Task: estimate the r²SCAN+rVV10 result for WCl5 adsorbed on a full inhibitor layer of aniline (bound by aniline → C6H6N* + ½ H2; 2.0 per nm²), less one molecule per cell, on clean W(110) surface (1.48 nm² cell).
Answer: shortest Cl–W distance between the molecule and the surface (Cl in the molecule, W in the surface) 2.48 angstrom, shortest W_mol···W_surf contact 2.63 angstrom, z(W, precursor) − z(top heavy atom, undisturbed layer) -0.2 angstrom and net molecular charge in the adsorbed state (Bader partitioning) -1.84 e